Ti2HfCN2 [No. 164] by HSE06 → second-order elastic constant C33 526.9 GPa, second-order elastic constant C44 212.2 GPa, VRH Poisson's ratio 0.213
ordered Sc0.8Ga0.2N [No. 71] by MACE-MPA-0+D3(BJ) (machine-learned potential) (remark: without LO-TO splitting) → highest-frequency Γ mode without LO–TO splitting 646 cm⁻¹
Zr3TaAl2C2 [Cm] by SevenNet-0 (machine-learned potential) → Hill shear modulus 48.12 GPa, polycrystalline Young's modulus (Hill) 128.1 GPa, highest Γ-point phonon frequency of the simulation cell 596.4 cm⁻¹, ΔH_mix relative to Ta2AlC (P63/mmc) and Zr2AlC (P63/mmc) -1.944 meV/atom, VRH Poisson's ratio 0.331, polycrystalline longitudinal elastic wave velocity vl 5.375 km/s
PbCdBr2I2 [No. 12], freestanding sheet, thickness of 4 layers by N12 → direction-averaged hole mass mh (harmonic mean) 0.729 m_e